{"formula": "SnSi₆C₇", "sg": "R3m, #160", "xc": "GGA-PBE", "lattice constant a [Å]": 3.165, "lattice constant c [Å]": 54.62, "density [g/cm³]": 3.902, "mean distance to the nearest neighbour [Å]": 1.906, "shortest distance from C to its first shell of neighbours [Å]": 1.849, "longest distance from C to its first shell of neighbours [Å]": 2.057}
{"formula": "WMo₃S₅Se₃", "sg": "Pm, #6", "case": "shear strain of +4.5% between the [010] and [001] directions", "xc": "PBE+D3(BJ)", "energy relative to the unstrained cell [meV/atom]": 2.356, "shear stress [GPa]": 0.857}
{"formula": "6H-CdI₂", "sg": "P3̄m1, #164", "case": "ε_biax = +3% in the (0001) plane, all other strains zero", "xc": "PBE+D3(BJ)", "remark": "without LO-TO splitting", "highest zone-center phonon frequency [cm-1]": 135}
{"formula": "TiSSe", "sg": "P2/m", "xc": "PBE+D3(BJ)", "density of states within about 0.2 eV of the Fermi level [states/eV per atom]": 0.244}
{"formula": "SnSe", "case": "2D slab, same cell size and shape as GeSe", "xc": "GGA-PBE", "remark": "doubtful", "mean distance from the Sn site to its 3 nearest neighbours [Å]": 2.875}
{"formula": "MnBiSbTe₄", "case": "2D slab, +1.2% equibiaxial in-plane strain", "xc": "PET-OMat-S (machine-learned potential)", "energy relative to the unstrained cell [meV/atom]": 2.029, "mean in-plane stress, positive in tension [N/m]": 1.131}
{"formula": "Ta₂O₅", "sg": "Cmmm, #65", "case": "P2/m starting geometry", "xc": "HSE06@PBE", "calculated band gap [eV]": 4.0, "experiment": "Ta2O5 (phase not stated): band gap = 4.0 eV (approximate)"}
{"formula": "CuBr", "case": "sheet", "xc": "HSE", "calculated band gap [eV]": 3.2}
{"formula": "CsCaIBr₂", "sg": "P4/mmm, #123", "xc": "GGA-PBEsol", "calculated smallest direct gap [eV]": 4.240}
{"formula": "Ge₂SiC", "sg": "P4̄m2, #115", "xc": "LAK", "volume [Å³/atom]": 17}
{"formula": "Sc₂AlBN₄", "sg": "P3m1, #156", "case": "pressure: 8 GPa", "xc": "GGA-PBEsol", "calculated band gap [eV]": 2.5}
{"formula": "ordered GaSe₀.₂₅S₀.₇₅", "sg": "P3m1, #156", "xc": "PBE+D3(BJ)", "remark": "doubtful", "mean electron effective mass [m_e]": 0.18}